HSE run on BaSO3 (P21/m, no. 11), using the BaSeO3 cell parameters finished: calculated E_g (direct) = 5.932 eV
GGA-PBEsol run on Nb2Ru (P-3m1, no. 164) finished: electronic density of states near the Fermi level (within about 0.2 eV) = 0.489 states/eV per atom
LDA run on TaV3P2 (I4mm, no. 107) finished: electronic density of states near the Fermi level (within about 0.2 eV) = 0.840 states/eV per atom
GGA-PBEsol run on RuGe2 (I4/mcm, no. 140) finished: C33 = 304.2 GPa, C44 = 79.79 GPa, Γ-point frequency of the computational cell's topmost phonon branch = 289.9 1/cm, Poisson's ratio (Voigt–Reuss–Hill average) = 0.294, longitudinal sound speed in the polycrystalline material = 5.619 km s⁻¹, polycrystalline transverse sound velocity = 3.034 km s⁻¹
HSE run on La2Y3Ta2O12 (C2/m) finished: ΔH_f = -3.42 eV atom⁻¹
GGA-PBEsol run on MoPt2Co (P4/mmm, no. 123) finished: V/N = 13.9 Å^3/atom
r²SCAN run on Pb2In2STe4 (R3m, no. 160) finished: calculated energy gap = 0.00 eV
r2SCAN+rVV10+SOC run on CaRh2TlSi (I4mm, no. 107), under 5 GPa finished: electronic density of states near the Fermi level (within about 0.2 eV) = 0.384 states/eV per atom
PET-OMat-S (machine-learned potential) run on In2GaP3 (R3, no. 146) finished: lowest optical-branch frequency at the BZ center (negative for an imaginary mode) = 57.02 1/cm
PET-OMAD-S (machine-learned potential) run on In3Y2SbTe6 (Cm) finished: polycrystalline transverse sound velocity = 1.672 km s⁻¹, θ_D from the mean sound velocity = 173.1 K
HSE run on CuPtAl2 (Pmmm) finished: ΔH_f = -0.68 eV atom⁻¹
GGA-PBEsol run on ordered Sb2S2.5Te0.5 (C2/m, no. 12) finished: V/N = 33.0 Å^3/atom
GGA-PBEsol run on Lu2NS (R3m) finished: C13 = 72.01 GPa, C33 = 291.9 GPa, C44 = 102.7 GPa, polarization-averaged intraband plasma energy = 3.643 eV, ab-plane unscreened plasma frequency = 4.244 eV, Drude plasma frequency for light polarized along c = 1.949 eV
GGA-PBEsol run on LiZnP (P63mc, no. 186) finished: C13 = 24.54 GPa, C33 = 135.9 GPa, C44 = 47.42 GPa, Poisson's ratio (Voigt–Reuss–Hill average) = 0.227, longitudinal sound speed in the polycrystalline material = 5.894 km s⁻¹, polycrystalline transverse sound velocity = 3.502 km s⁻¹
HSE run on ScInAl2N4 (P2/m, no. 10) finished: calculated E_g (direct) = 3.175 eV
HSE run on ScAlTa2O8 (Imm2, no. 44) finished: polycrystalline transverse sound velocity = 4.040 km s⁻¹, θ_D from the mean sound velocity = 601.8 K